With DFT-PBEsol, we obtain for the (001) surface of HfTa4C5 [I4/m] (6.7 Å film) (remark: doubtful) a DOS within ~0.2 eV of E_F of 0.303 states/eV per atom.
With r2SCAN+D4, we obtain for the tetragonal magnesium fluoride(110) surface (9.8 Å thin film) a surface energy per unit area of 0.88 J m-2.